DFT-r2SCAN predicts that a neutral vacant cobalt site (Vac(Co)) (site 4 of 4) in Mg₃NbCo₈ [P3m1, #156] (36-atom cell, from the pure elements) has a formation enthalpy of 1.80 eV.
DFT-r2SCAN predicts that a neutral vacant copper site (Vac(Cu)) (7-fold site) in MgCuAs [P3m1, #156] (54-atom cell, from the pure elements) has a formation enthalpy of -0.66 eV.
r²SCAN+SOC gives neutral antisite phosphorus on the indium sublattice (P(In)) in InGa₃P₂Sb₂ [P4̄m2, #115] (32-atom cell, from the pure elements) a formation enthalpy of 2.81 eV.
DFT-PBEsol gives a neutral vacant barium site (Vac(Ba)) in BaZn₂Al [R3m, #160] (32-atom cell, from the pure elements) a formation enthalpy of 2.22 eV.
TM gives a neutral vacant aluminum site (Vac(Al)) (site 1 of 2) in ScInAl₂N₄ [Pmm2, #25] (32-atom cell, from the pure elements) (remark: doubtful: it includes the strain energy of another functional's geometry) a formation enthalpy of 7.30 eV.
DFT-r2SCAN predicts that a neutral vacant carbon site (Vac(C)) (next to 3 Hf, 2 Nb and 1 Ta) in Hf₃Ta₂NbC₆ [P1̄, #2] (24-atom cell, from the pure elements) has a formation enthalpy of 1.38 eV.
vdW-DF3-opt1 predicts that a neutral N vacancy (site 5 of 8) in Sc2InAl5N8 [Pm] (32-atom cell, from the pure elements) (remark: doubtful: it includes the strain energy of another functional's geometry) has a formation enthalpy of 2.63 eV.
DFT-PBEsol gives a neutral Ge-on-Zn antisite (5-fold site) in Sr2Zn3SnGe4 [P-4m2] (30-atom cell, from the pure elements) (remark: doubtful) a formation enthalpy of 0.72 eV.
DFT-PBEsol predicts that a neutral Pd vacancy in Sc4Pd2AgIn [R-3m] (32-atom cell, from the pure elements) has a formation enthalpy of 2.57 eV.
DFT-PBEsol predicts that a neutral vacant antimony site (Vac(Sb)) (site 1 of 7) in In₆GaSb₇ [P1, #1] (28-atom cell, from the pure elements) has a formation enthalpy of 2.36 eV.
HSE06+D3(BJ) gives neutral antisite sulfur on the tellurium sublattice (S(Te)) (site 1 of 2) in TeS [P2₁2₁2₁, #19] (32-atom cell, S-rich) (remark: doubtful: it includes the strain energy of another functional's geometry) a formation enthalpy of 0.01 eV.
DFT-HSE06 predicts that neutral antisite platinum on the palladium sublattice (Pt(Pd)) (6-fold site) in Sr₃PtPd₈ [C2/m, #12] (36-atom cell, from the pure elements) (remark: doubtful: it includes the strain energy of another functional's geometry) has a formation enthalpy of 0.07 eV.
MACE-MPA-0 (machine-learned potential) predicts that neutral antisite titanium on the aluminum sublattice (Ti(Al)) in Ti₂IrRhNi₂Al₂ [P4̄m2, #115] (32-atom cell, from the pure elements) has a formation enthalpy of 0.92 eV.
DFT-HSE06 predicts that a neutral Sc vacancy in ScHfZr2N4 [P2/m] (32-atom cell, from the pure elements) (remark: doubtful: it includes the strain energy of another functional's geometry) has a formation enthalpy of 3.73 eV.
DFT (LDA) predicts that a neutral vacant indium site (Vac(In)) in Sc₃In [Pm3̄m, #221] (32-atom cell, Sc-rich) (remark: doubtful: it includes the strain energy of another functional's geometry) has a formation enthalpy of 2.59 eV.
WC gives a neutral F interstitial in Sn3Si5 [Pmm2] (32-atom cell, Si-rich) (remark: doubtful: it includes the strain energy of another functional's geometry) a formation enthalpy of -2.37 eV.
DFT-r2SCAN predicts that a neutral Te vacancy in Ni5InTe [P4/mmm] (28-atom cell, from the pure elements) has a formation enthalpy of 3.29 eV.
DFT (LDA) gives a neutral vacant oxygen site (Vac(O)) (next to 1 Fe) in LiFePb₂O₆ [R3, #146] (40-atom cell, from the pure elements) (remark: doubtful: it includes the strain energy of another functional's geometry) a formation enthalpy of 2.14 eV.
DFT (LDA) gives a neutral lithium interstitial (Liᵢ) in Hf₂Se₃Te [P2/m, #10] (24-atom cell, from the pure elements) (remark: doubtful: it includes the strain energy of another functional's geometry) a formation enthalpy of -1.73 eV.
r²SCAN+D3(BJ)-ATM predicts that a neutral hydrogen interstitial (Hᵢ) in pyrite-type PdN₂ (48-atom cell, Pd-rich) (remark: doubtful: it includes the strain energy of another functional's geometry) has a formation enthalpy of 0.97 eV.
PET-OMat-S (machine-learned potential) predicts that a neutral vacant aluminum site (Vac(Al)) (14-fold site) in Rh₂CoAl₃ [P4/mmm, #123] (24-atom cell, from the pure elements) has a formation enthalpy of 2.84 eV.
MS1 predicts that a neutral vacant mercury site (Vac(Hg)) in BeHg₃Te₄ [P4̄3m, #215] (32-atom cell, from the pure elements) (remark: doubtful: it includes the strain energy of another functional's geometry) has a formation enthalpy of 1.48 eV.
DFT-r2SCAN gives a neutral vacant scandium site (Vac(Sc)) (site 4 of 4) in Sc₉HfAl₂ [P4/mmm, #123] (24-atom cell, from the pure elements) a formation enthalpy of 1.95 eV.
DFT-HSE06 gives a neutral Al vacancy (6-fold site) in Sc3Cu2Al7 [C2/m] (36-atom cell, from the pure elements) (remark: doubtful: it includes the strain energy of another functional's geometry) a formation enthalpy of 1.69 eV.
DFT-r2SCAN predicts that a neutral vacant ruthenium site (Vac(Ru)) in ScRu₂Ge₂ [I4/mmm, #139] (25-atom cell, from the pure elements) has a formation enthalpy of 1.13 eV.
DFT (LDA) gives a neutral vacant germanium site (Vac(Ge)) (site 2 of 2) in Si₃CGe₂ [C222₁, #20] (24-atom cell, from the pure elements) (remark: doubtful: it includes the strain energy of another functional's geometry) a formation enthalpy of 2.28 eV.
PET-OMAD-S (machine-learned potential) predicts that a neutral vacant phosphorus site (Vac(P)) (4-fold site) in Ba₃Cu₄P₄ [P3̄m1, #164] (33-atom cell, from the pure elements) has a formation enthalpy of 0.69 eV.
DFT-HSE06 gives a neutral In vacancy (next to 1 As, 2 P and 1 Sb) in In8P6AsSb [Amm2] (32-atom cell, from the pure elements) (remark: doubtful: it includes the strain energy of another functional's geometry) a formation enthalpy of 3.02 eV.
r²SCAN+D3(BJ)-ATM gives a neutral vacant silicon site (Vac(Si)) (8-fold site) in Ru₄Ge₃Si₃ [C2, #5] (40-atom cell, from the pure elements) (remark: doubtful: it includes the strain energy of another functional's geometry) a formation enthalpy of 3.77 eV.
DFT-PBEsol gives a neutral vacant mercury site (Vac(Hg)) (site 4 of 4) in Hg₂Zn₂SeTe₃ [Pm, #6] (32-atom cell, from the pure elements) (remark: doubtful) a formation enthalpy of 1.05 eV.
DFT-r2SCAN gives a neutral vacant cadmium site (Vac(Cd)) (site 1 of 3) in Cd₃Zn₃STe₅ [P1, #1] (24-atom cell, from the pure elements) a formation enthalpy of 2.72 eV.
SevenNet-0 (machine-learned potential) gives a neutral F interstitial in In5AlN3P3 [P3m1] (36-atom cell, from the pure elements) a formation enthalpy of -2.43 eV.